Simulation summary

Task: estimate the r2SCAN+D4+SOC result for wurtzite indium monoantimonide (uniaxial [0001] strain of +0.75%).
Answer: energy relative to the unstrained structure 0.490 meV per atom and longitudinal stress in uniaxial tension (+) or compression (−) 0.599 GPa

Task: estimate the r2SCAN result for InAl7N5As2P (space group Pm).
Answer: mean P–neighbor distance (4 nearest neighbors) 2.312 Å and mean As–neighbor distance (4 nearest neighbors) 2.325 Å

Task: estimate the HSE06 result for Ga2Al2P3Sb (space group P3m1).
Answer: elastic stiffness coefficient c13 35.49 GPa, elastic stiffness coefficient c33 169.0 GPa, elastic stiffness coefficient c44 37.07 GPa, ν (Hill average) 0.252, empirical-model Hv 6.975 GPa and speed of sound (longitudinal, polycrystalline) 6.075 km/s

Q: What does r2SCAN+SOC give for Nb4B2SnTe (space group P-6m2) (uniaxial [11-20] strain of -1.2%)?
A: The D(E) averaged from about 0.2 eV below to about 0.2 eV above EF is 0.388 states/eV per atom, the energy relative to the unstrained structure is 1.393 meV per atom and the longitudinal stress in uniaxial tension (+) or compression (−) is -2.348 GPa.